Calculated properties

Task: estimate the r²SCAN+rVV10 result for the etch step (*NH)2(*O)SiF + HF(g) + H2O(g) → (*NH)(*O)SiF2···*NH2 + H2O(g) (HF adding across the Si-N back bond, with H2O as the proton's relay; NH in place of two of the site's O neighbours) on α-cristobalite SiO2(101) with 4.9 single silanols per nm² (1.63 nm² cell) (remark: not checked against measurements).
Answer: coadsorption energy of the two molecules before reaction (negative = bound) -1.31 eV, reaction energy at infinite separation of both reactants and products -0.42 eV, reaction energy from the separated reactants to the separated products, at the best site found -0.61 eV and energy change from the separated reactants to the products as adsorbed, desorption not included -1.02 eV

Q: What does LAK ΔSCF on r²SCAN geometries give for a random atom in InGaZnO<sub>4</sub> quenched into the amorphous state at 3 K ps⁻¹ (in the absence of defects) (remark: not checked against measurements; a learned potential made the glass)?
A: The Ga 2p core-level shift (CLS) averaged over 14 sites and referenced to the mean Ga binding energy in the defect-free film is -0.10 eV, the Ga 2p BE shift vs. the defect-free film's Ga mean (lowest of 14 sites) is -0.54 eV, the highest Ga 2p core-level shift among 14 sites, relative to the mean Ga 2p binding energy of the defect-free film is 0.41 eV, the site-to-site variation (1σ) in the Ga 2p core-level shift across 14 sites is 0.26 eV, the mean Ga 2p core-level binding-energy shift over the 11 sites bonded to 4 O (relative to the Ga mean in the defect-free film) is -0.15 eV and the mean Ga 2p core-level binding-energy shift over the 3 sites bonded to 5 O (relative to the Ga mean in the defect-free film) is 0.11 eV.

Task: estimate the r²SCAN+rVV10 on r²SCAN geometries result for an extra La atom in amorphous sp²-bonded BN (charge +1, Fermi level at mid-gap, mean over cells' lowest sites) (remark: not checked against measurements; the glass is a bond-switching model; the glass settled further in some cells).
Answer: incorporation energy with respect to bulk La -3.45 eV and solution energy relative to a free lanthanum atom -7.66 eV

Q: What does scalar-relativistic r²SCAN give for a neutral Ne atom interacting with a neutral Cd atom in vacuum (energetically most favorable electronic state identified)?
A: The energy difference ΔE between the second-lowest and lowest electronic configurations found at a separation of 0.2 Å is 0.97 eV, the energy difference ΔE between the second-lowest and lowest electronic configurations found at a separation of 0.25 Å is 0.90 eV, the energy difference ΔE between the second-lowest and lowest electronic configurations found at a separation of 0.3 Å is 0.91 eV, the energy difference ΔE between the second-lowest and lowest electronic configurations found at a separation of 0.4 Å is 0.64 eV, the energy difference ΔE between the second-lowest and lowest electronic configurations found at a separation of 0.45 Å is 0.33 eV and the energy difference ΔE between the second-lowest and lowest electronic configurations found at a separation of 1 Å is 0.37 eV.

Q: What does r2SCAN give for wurtzite GaN with Ca on 12.5% of the cation sites and Si on 12.5% of the cation sites (stress-free, one quasi-random Ga36Ca6Si6N48 cell, uniform polarization reversal through the layered hexagonal structure) (remark: not checked against measurements)?
A: The energy barrier for polarization reversal is 421.3 meV per formula unit, the reaction energy of polarization switching, E<sub>final</sub> − E<sub>initial</sub>, without dopant rearrangement is -3.8 meV per formula unit and the spontaneous polarisation along c, taken as half the switched charge is 129.2 μC/cm2.

Q: What does r2SCAN give for CsCl-type OsAl(110) with one adsorbed Cl atom per cell (102 Å² surface cell) (remark: not checked against measurements; the bare face reconstructs in this cell)?
A: The fraction of reflected electrons with conserved in-plane wavevector is 0.63 and the share of reflected electrons that change band is 0.40.

Task: estimate the CCSD(T)//ωB97X-D3(BJ) result for gaseous TeCl(NHMe) (name: chloro(methylamido)tellurium) (remark: not checked against measurements).
Answer: vertical IE 8.45 eV, adiabatic ionisation potential (AIP) 8.15 eV, vertical EA 0.13 eV, adiabatic electron affinity 1.41 eV and vertical detachment energy (VDE) of the anion 2.90 eV

Task: estimate the r²SCAN+rVV10 result for the etch step (*Si)2(*SiH)SiCl + Cl(g) → Si-Cl-Si, with the radical bridging the two atoms whose bond has parted (Cl• breaking the Si-Si dimer bond) on (2×1)-reconstructed Si(100) carrying one H on every dimer atom (1.18 nm^2 surface supercell) (remark: its electronic state is in doubt).
Answer: Si-Cl distance of the newly formed bond in the product 2.33 Å